Simulation summary

aqueous conversion of [YF5(H2O)]²⁻ (octahedral, singlet) to [YF5(H2O)2]²⁻ (pentagonal bipyramidal, singlet), balanced with H2O(l)
functional: r2SCAN-D4/SMD//B3LYP-D4 with no outer waters
remark: not checked against measurements
standard Gibbs energy change at 25 °C: 8.4 kJ/mol

gaseous InBr2I, name: dibromoiodoindium
functional: CCSD(T)//ωB97X-D3(BJ)
remark: not checked against measurements
vertical ionization energy: 10.03 eV
adiabatic ionization energy: 9.76 eV
adiabatic electron affinity: 2.42 eV

SiO2 (amorphous, Si-CH3 coverage 4.1 nm⁻²), I atom (bonded to Hf; one of 4 alike) of intact adsorbed HfI4, adsorbed at an areal density of 0.69/nm²
functional: HSE06 ΔSCF on r2SCAN+rVV10 geometries
remark: its lab check passed, but had no case like this; one small patch, and a learned potential made the glass; at best metastable, as a reacted form is lower
core-level I 3d5/2 binding energy (from the vacuum level of the adsorbate-free surface, calibrated to one measured line): 623.82 eV

hydrogen-passivated Si(111) surface with one H per outermost Si atom, F atom (in CHF2; bonded to C; one of 2 alike) of reacted CF2 (turned into CHF2 (with H from the slab, on Si)), adsorbed at an areal density of 0.87/nm²
functional: r2SCAN on r2SCAN+rVV10 geometries
remark: other products may be lower
Bader charge of F (ground state): -0.67 e
Bader charge of F (with the core hole, counting its charge): 0.05 e
adsorbate's gain of Bader electrons with the core hole (which overstates the charge transfer): 0.25

amorphous Ga-Zn-O with Ga:Zn = 1:1, O atom (bonded to 3 Ga; 3.85 Å from the defect) at interstitial H (charge -1; as H on metal; nearest metals Ga at 1.6 Å, Ga at 2.2 Å, Ga at 3.0 Å, Zn at 3.1 Å and Zn at 3.3 Å)
functional: r²SCAN
remark: such values missed their lab check; a learned potential made the glass; usually not the lowest form at this charge
quadrupole coupling C_Q of ¹⁷O: 5.91 MHz
field-gradient asymmetry η: 0.49

ZnGaInO4 (space group P2/m), N(O)–v(O) center, Ga and Zn ordered in rows, charge -1, on the O site with 2 Ga at 1.88 to 2.15 Å and 2 Zn at 1.97 Å and the O site with 2 Ga at 1.90 Å and 2 Zn at 1.99 to 2.34 Å, atom: O with 2 Ga at 1.85 to 2.29 Å and 2 Zn at 1.93 to 2.03 Å, 2.8 Å from the defect
functional: PBEsol ΔSCF on r2SCAN geometries
remark: such values missed their lab check
core-level O 1s binding-energy shift (relative to the same site in the perfect crystal): -0.82 eV
core-level O 1s binding-energy shift (relative to the mean over O's sites in the perfect crystal): -0.72 eV

initially bare amorphous HfO2, after adsorbing 10.0 HBr per nm², removal of one surface atom as HfBr4(g), 1.20 nm² cell
functional: RPBE//r2SCAN+rVV10
remark: not checked against measurements; a rebuilt layer, which a real surface needn't reach; an upper bound; one patch of a glass that a learned potential made
removal energy (at the easiest site found, with any ligands taken from the surface): -0.12 eV

alpha-quartz GeO2 (space group P3121), Al on Ge's site
functional: HSE06
remark: not checked against measurements
zero phonon line (electron capture at charge 0): 4.29 eV
relaxation energy (electron capture at charge 0): 1.25 eV
mean phonon energy (electron capture at charge 0): 71 meV
lower bound on the Huang Rhys factor (electron capture at charge 0): 17.6
classical barrier to nonradiative capture (electron capture at charge 0): 1.85 eV
emission peak if radiative (electron capture at charge 0): 3.04 eV

clean Ru(0001) surface, C atom (bonded to O and Ru, and to 3 Ru of the surface; one of 2 alike) of intact adsorbed RuCpEt(CO)2, adsorbed at an areal density of 0.99/nm²
functional: RPBE ΔSCF on r2SCAN+rVV10 geometries
remark: its lab check passed, but had no case like this; at best metastable, as a reacted form is lower
core-level C 1s binding energy (from the Fermi level, calibrated to one measured line): 285.32 eV

Si0.5Ge0.5(100)-(2×1) surface, each dimer atom capped by one H, etch step (*Ge)(*Si)SiH2 + H(g) → (*Si)SiH3 + *Ge• (H• breaking the Si-Ge back bond, from the Si side; once the site has reacted with 1 H2), starting bonds around one Si of the site, in Å: r(Si–H) = 1.49 and 1.49, r(Si–Si) = 2.35, r(Si–Ge) = 2.39, lateral cell area 1.22 nm²
functional: r2SCAN+rVV10
remark: one random arrangement of the alloy
zero-point correction to the reaction energy (from the separated reactants to the product): 0.20 eV

the reaction Cu(iPr-amd)* → Cu* + iPr-amd* on Al-terminated θ-CuAl2(001) precovered with 15.9 Al per nm², 1.83 nm² cell, iPr-amd: N,N'-diisopropylacetamidinate
functional: RPBE//rev-vdW-DF2
remark: the barrier may be too high, as the path starts above the reactants' lowest state; the saddle has no imaginary mode on a rigid slab
activation barrier from the adsorbed reactant: 0.28 eV
energy of the transition state relative to the gas-phase reactant: -2.86 eV
energy of the transition state less that on the clean surface, both relative to the gas: -0.76 eV

dissociative ionization of gaseous MoOClBr into MoOBr + Cl⁺ + 2 e⁻ by electron impact
functional: ωB97M-V//ωB97X-D3(BJ)
remark: not checked against measurements
thermochemical threshold energy at 0 K: 17.40 eV

dissociative ionization of gaseous PO2Br into PO2 + Br⁺ + 2 e⁻ by electron impact
functional: r2SCAN-D4//ωB97X-D3(BJ)
remark: not checked against measurements
thermochemical threshold energy at 0 K: 14.65 eV

one K atom on free-standing monolayer 1H-WS2 with one W vacancy, where it lands
functional: r2SCAN+rVV10
Bader charge of K: 0.89 e
Hirshfeld moment of K: 0.00 μB
net spin moment: 1 μB
shortest K-S distance: 3.05 Å

Mo(CH3)Cl(ads) on Mo(110)
functional: rev-vdW-DF2
remark: this method missed its lab check
formation energy (against Mo(s), CH4(g), HCl(g) and H2(g)): -1.04 eV

CH2OH on F-precovered Ir(111) (3.9 F/nm²), in-plane cell area 1.03 nm²
functional: rev-vdW-DF2
remark: this method missed its lab check on clean surfaces
formation energy (against CH4(g), H2O(g) and H2(g)): 0.09 eV
change in adsorption energy from the clean surface (positive if weaker): -0.66 eV

non-crystalline In–Ga–Zn oxide with [In]:[Ga]:[Zn] = 3:1:1, O atom (bonded to 3 In and 1 Ga; 2.94 Å from the defect) at an O vacancy holding one H (charge -1; as H on metal; the missing O was bonded to 2 In and 1 Ga; nearest metals Ga at 1.9 Å, In at 2.2 Å, In at 2.5 Å, In at 3.5 Å and In at 3.7 Å)
functional: HSE06 on r2SCAN geometries
remark: such values missed their lab check; a learned potential made the glass; it may ionize in a larger cell; metals trap two of the electrons, and in HSE06 such forms are almost never as stable as charge +1
quadrupole coupling C_Q of ¹⁷O: -2.10 MHz

Si dangling bond back-bonded to three O atoms near the interface of SiO2 on the polar (0001) and (000-1) faces of 4H-SiC, 4.6 Å into the amorphous SiO2 from interface 1, the Si face, (0001), of 4H-SiC against SiO2, total charge 0, reaction: Si-H + H2O → Si-OH + H2
functional: HISS
remark: one path at one site in one model; not checked against measurements
forward barrier: 2.03 eV
reverse barrier: 2.76 eV
reaction energy (final less initial state): -0.73 eV

vitreous Al2O3, reaction Al-O + NH3 → Al-NH2 + H-O of one molecule with one Al-O bond, for one 1.83 Å Al–O bond chosen for its low-energy transition state, attacked Al coordinated by 5 O, leaving O by 3 Al, Al–O–Al angles 118° and 148° to that bond
functional: PBE0-D3(BJ) on r2SCAN+rVV10 geometries
remark: barely checked against measurements; a learned potential made the glass; other bonds change too; probably about 0.2 eV too low, to judge by coupled cluster on molecules; the search is unsure in glasses with a metal; includes a lasting rearrangement of the glass
transition-state energy (relative to the free gas and the empty glass): 0.27 eV

clean W(110) surface, reaction Mo(NMe2)4 → Mo(NMe2)3* + NMe2* (Mo(NMe2)4 = tetrakis(dimethylamido)molybdenum) at a full inhibitor layer of acetic acid (bound by AcOH → C2H3O2* + ½ H2; 7.4 per nm²), less one molecule per cell,, 10 Pa gas pressure, 1.48 nm² cell
functional: transition-state theory on rev-vdW-DF2//r2SCAN+rVV10
remark: not checked against measurements; from a constrained structure, not a true saddle; the final products' energy is unknown; the inhibitors move aside, over an unknown barrier; with estimated vibrations
log10 of the net rate per site in s⁻¹, ignoring competing reactions (150 °C): -54.5
log10 of the net rate per site in s⁻¹, ignoring competing reactions (250 °C): -45.2
log10 of the net rate per site in s⁻¹, ignoring competing reactions (350 °C): -38.9

alpha-GaN, diffusion of interstitial H, path: the lowest for long-range travel within one plane, charge +1
functional: HSE06
remark: a rival form or path lies close; not checked against measurements
lowest principal value of the saddle's elastic dipole less the ground state's orientation average (positive if it expands the crystal): -11.4 eV
middle principal value of the saddle's elastic dipole less the ground state's orientation average (positive if it expands the crystal): -5.0 eV
highest principal value of the saddle's elastic dipole less the ground state's orientation average (positive if it expands the crystal): -0.2 eV

dissociative ionization of gaseous NiHCl into NiH + Cl⁺ + 2 e⁻ by electron impact
functional: PBE0-D3(BJ)//ωB97X-D3(BJ)
remark: not checked against measurements
thermochemical threshold energy at 0 K: 16.45 eV

InP (F-43m) with Si on 3.7% of the In sites (7.3×10²⁰ cm⁻³), periodic array of neutral dopants, at the undoped r2SCAN+rVV10 lattice
functional: r²SCAN
remark: not checked against measurements
change from spin-orbit coupling in the Fermi level's depth in the band (undoped host with as many electrons in rigid bands): -0.002 eV

O2 adsorbed on the Rh(111) surface with 1.9 preadsorbed EtCp ligands per nm², in-plane cell area 1.57 nm²
functional: rev-vdW-DF2
shortest bond from adsorbate O to surface Rh: 1.99 Å
O-O bond length within the adsorbate: 1.45 Å

clean Pt(111) surface, one impact of a neutral 4 eV Xe atom, 45° off-normal incidence, aimed along a line 1.08 Å from one top-layer Pt atom and 1.87 Å from another, substrate temperature 0 K, at the instant of maximum force on the projectile
functional: r2SCAN+rVV10 on r2SCAN geometries
remark: not checked against measurements; one trajectory, not a mean
potential energy (relative to the slab at rest and the projectile far away): 1.25 eV

vanadium-for-zirconium substitution in an isolated 1T-phase ZrS2 monolayer
functional: HSE06
remark: such values missed their lab check
transition level above valence band (0/-1): 0.76 eV
transition level below conduction band (0/-1): 1.29 eV
transition level relative to the vacuum level (0/-1): -6.34 eV
transition level above valence band (-1/-2): 2.15 eV
transition level below conduction band (-1/-2): -0.10 eV
transition level relative to the vacuum level (-1/-2): -4.96 eV

(001) CuCl2 surface, ligand transfer Cl* + H(Me2amd) → Me2amd* + HCl (Me2amd = N,N'-dimethylacetamidinate), which hands Me2amd to a top Cu atom (originally bonded to 4 Cl), surface area of 1.67 nm² per cell
functional: rev-vdW-DF2//r2SCAN+rVV10
remark: not checked against measurements; a lower magnetic state may exist; its electronic state is in doubt
adsorption energy before reaction (negative if bound): -0.76 eV

clean C54-TiSi2(001) slab, surface Ti atom (bonded to H and 8 Si, and to P of the adsorbate; level with the adsorbate-free surface's top heavy atom) beside reacted PH3 (split into PH2 (on Si and Ti) and H (on Si and Ti)), adsorbed at an areal density of 0.64/nm²
functional: PBEsol ΔSCF on r2SCAN+rVV10 geometries
remark: its lab check passed, but had no case like this; the thin slab distorts; the surface is metastable, as it has a lower form; other products may be lower
core-level Ti 2p3/2 binding-energy shift (relative to the substrate's own line): 0.45 eV

gas-phase reaction Ru(acac)2(CO)2 → Ru(acac)2(CO) + CO, acac: acetylacetonate
functional: a collision-limit estimate on CCSD(T)//PBE0-D3(BJ) with Lindemann falloff
remark: not checked against measurements
log10 of an upper bound on the rate constant in s⁻¹ (300 °C, in 100 Pa of N2): 2.8

interstitial F in non-crystalline Ga2O3, site where it relaxes to a fluoride ion in charge state -1, F coordinated to two Ga atoms at 1.95 and 2.00 Å, EF at the CBM, relative to ½F2
functional: HSE06
remark: a learned potential made the glass; not checked against measurements; one site in one model; includes a lasting rearrangement of the glass
formation energy (charge -1): -3.51 eV

an isolated pair of neutral Na and Cs atoms, lowest electronic state found, relative to the separate atoms
functional: scalar-relativistic ωB97M-V
remark: not checked against measurements
interaction energy (0.6 Å apart): 684.2 eV
interaction energy (0.7 Å apart): 424.3 eV
interaction energy (0.8 Å apart): 263.4 eV
interaction energy (0.9 Å apart): 166.7 eV
interaction energy (1 Å apart): 109.4 eV
interaction energy (1.1 Å apart): 74.81 eV

oxygen-deficient, lanthanum-doped ZrO2 in the polar Pca21 structure (compensating vacancies on 1.56% of O sites, dopants on 6.25% of cation sites and filling adjacent cation layers one by one along the c axis), relaxed lattice, Zr30La2O63 simulation cell
functional: LDA
remark: not checked against measurements
Hill bulk modulus: 203 GPa
Hill shear modulus: 97 GPa